DFT results

crystal & space group & case & functional & remark & result \\
\hline
PtMoHf$_{2}$Si$_{2}$ & No. 26 & point defect $\mathrm{Sn_{Si}}$ (site 1 of 2), sublattice concentration 1/8 & r²SCAN & - & lattice constant a 4.070 Å; lattice constant b 7.681 Å; lattice constant c 6.461 Å; mean distance from the doped site to its 9 nearest neighbours 2.841 Å; change in volume per atom 2.981 % \\
BaAu2 & I41/amd & (110) surface, 9.4 Å film & r²SCAN & - & mean distance to the nearest neighbour 2.937 Å; distance between the film's outermost nuclei 7.627 Å; shortest distance between two atoms 2.732 Å \\
Nb$_{10}$Ge$_{7}$ & No. 162 & neutral point defect $\mathrm{V_{Nb}}$ (site 3 of 3), supercell of 34 atoms, under niobium-rich conditions & PET-MAD-S 1.6 (machine-learned potential) & - & formation energy 1.79 eV \\
CoTi$_{3}$S$_{6}$ & No. 148 & neutral point defect $\mathrm{V_{Ti}}$ (site 1 of 2), 30-atom host supercell & mTASK & doubtful & spin polarisation near the Fermi level -10.36 %; net spin moment of the cell 2.067 μB \\